compound & space group & system & functional & remark & result \\
\hline
LaIr2Ge2 & P4/nmm & (100) surface, 8.5 Å film & hybrid DFT (HSE06) & - & density of states within about 0.2 eV of the Fermi level 0.308 states/eV per atom \\
Ta$_2$MoS$_5$Se & Cm & free-standing 2D crystal, layer number N = 1 & HSE06+D3(BJ) & - & density of states within about 0.2 eV of the Fermi level 0.476 states/eV per atom \\
HfNb$_2$Sn(010) & P2$_1$/m & 7.2 Å thick film & HSE12s & - & density of states within about 0.2 eV of the Fermi level 0.930 states/eV per atom \\
InGeGaTe3 & P3m1 & - & DFT (r2SCAN) & - & density of states within about 0.2 eV of the Fermi level 0.393 states/eV per atom \\
MoNiSi & Pnma & (010) surface, 9.0 Å film & hybrid DFT (HSE06) & - & density of states within about 0.2 eV of the Fermi level 0.320 states/eV per atom \\
NbNiB2 & Pnma & (001) surface, 4.1 Å film & r2SCAN+rVV10 & - & density of states within about 0.2 eV of the Fermi level 0.581 states/eV per atom \\
CoPd$_4$Al$_5$(110) & P4/mmm & 6.3 Å thick film & HISS & - & density of states within about 0.2 eV of the Fermi level 0.304 states/eV per atom; spin polarisation near the Fermi level 4.91 %; largest spin moment on one atom 1.744 μB \\
URuB$_4$(010) & Cmmm & 4.7 Å thick film & LDA+SOC & - & density of states within about 0.2 eV of the Fermi level 1.132 states/eV per atom \\
ZrRhAg$_2$(100) & I4/mmm & 3.8 Å thick film & SG4 & - & density of states within about 0.2 eV of the Fermi level 0.842 states/eV per atom \\
Ni$_3$AuSn$_6$(11$\bar{2}$0) & R$\bar{3}$m & 4.3 Å thick film & v2-sregTM & doubtful & density of states within about 0.2 eV of the Fermi level 0.531 states/eV per atom \\
Mg$_2$Au$_3$Bi(101) & P4/mmm & 9.5 Å thick film & optB88-vdW & - & density of states within about 0.2 eV of the Fermi level 0.423 states/eV per atom \\
VSn(001) & I4/mmm & 7.4 Å thick film & DFT (PBEsol) & doubtful & density of states within about 0.2 eV of the Fermi level 0.828 states/eV per atom \\